First-principles data

## Co-Al compound CoAl (Pm-3m), bromine diffusing interstitially, p(Br2) = 1 bar, dilute-solution approximation, compound formation neglected
RPBE + harmonic transition-state theory on rescaled r2SCAN geometries and vibrations results
remark: not checked against measurements; run without spin, though r2SCAN would give the crystal moments; the small cell strains the interstitial, raising its energy; the small cell strains the saddle, raising its energy
log₁₀[Φ/(atoms m⁻¹ s⁻¹)] at 100 °C: -116.9
log₁₀[Φ/(atoms m⁻¹ s⁻¹)] at 400 °C: -57.1
log₁₀[Φ/(atoms m⁻¹ s⁻¹)] at 800 °C: -29.3

## MoP (molybdenum phosphide) (P-6m2), chlorine diffusing interstitially, migration through the P site with Cl kicking out its occupant, in the [001] direction of maximum diffusivity, HCl/H2 atmosphere at 1 bar per gas, extrapolated from infinite dilution without compound formation
PBEsol + harmonic transition-state theory on rescaled r2SCAN geometries and vibrations results
remark: not checked against measurements; the small cell strains the saddle, raising its energy; one saddle of the network is mostly a move of host atoms, with an assumed prefactor; reaching this path from the most stable site may cost more
log₁₀[Φ/(atoms m⁻¹ s⁻¹)] at 100 °C: -114.1
log₁₀[Φ/(atoms m⁻¹ s⁻¹)] at 400 °C: -55.4
log₁₀[Φ/(atoms m⁻¹ s⁻¹)] at 800 °C: -28.1

## Ti (P6_3/mmc), argon diffusing interstitially, fastest in-plane direction within (001), 1 bar Ar, dilute limit, no compound formation
RPBE + harmonic transition-state theory on rescaled r2SCAN geometries and vibrations results
remark: not checked against measurements
log₁₀[Φ/(atoms m⁻¹ s⁻¹)] at 100 °C: -83.9
log₁₀[Φ/(atoms m⁻¹ s⁻¹)] at 400 °C: -39.3
log₁₀[Φ/(atoms m⁻¹ s⁻¹)] at 800 °C: -18.6

## Ti2AlC (titanium aluminum carbide) (P6_3/mmc), nitrogen diffusing interstitially, fast-diffusion direction, which lies in the (001) plane, NH3/H2 atmosphere at 1 bar per gas, dilute-limit model excluding compound formation
RPBE + harmonic transition-state theory on rescaled r2SCAN geometries and vibrations results
remark: not checked against measurements; reaching this path from the most stable site may cost more; beyond the dilute limit, so only a formal value
log₁₀[Φ/(atoms m⁻¹ s⁻¹)] at 100 °C: 11.4
log₁₀[Φ/(atoms m⁻¹ s⁻¹)] at 400 °C: 17.0
log₁₀[Φ/(atoms m⁻¹ s⁻¹)] at 800 °C: 19.8

## TiSi2 (titanium silicide) (Fddd), phosphorus diffusing interstitially, stable configuration: substitutional P plus the Si it ejects, parallel to [100], the direction of highest diffusivity, shortest cell edge a, longest c, in 1 bar P2, treated as a dilute solid solution with no compound phases forming
r2SCAN+rVV10 + harmonic transition-state theory on rescaled r2SCAN geometries and vibrations results
remark: not checked against measurements; the lowest interstitial has a host atom off its site, which may take a high barrier to reach; in the undisturbed crystal it would dissolve less, bind to vacancies more strongly and perhaps move faster; one saddle of the network is mostly a move of host atoms, with an assumed prefactor; an unconverged hop may be higher
log₁₀[Φ/(atoms m⁻¹ s⁻¹)] at 100 °C: -1.4

## NiAl (Pm-3m), I migration by the interstitial mechanism, at rest I takes a site of Al and pushes that atom out, under 1 bar of I2, as if the solution stayed dilute and no compound formed
r2SCAN + harmonic transition-state theory results
remark: not checked against measurements; the lowest interstitial has a host atom off its site, which may take a high barrier to reach; the small cell strains the interstitial, raising its energy; the small cell strains the saddle, raising its energy; one saddle of the network is mostly a move of host atoms, with an assumed prefactor; reaching this path from the most stable site may cost more
log₁₀[Φ/(atoms m⁻¹ s⁻¹)] at 100 °C: -127.0
log₁₀[Φ/(atoms m⁻¹ s⁻¹)] at 400 °C: -62.5
log₁₀[Φ/(atoms m⁻¹ s⁻¹)] at 800 °C: -32.6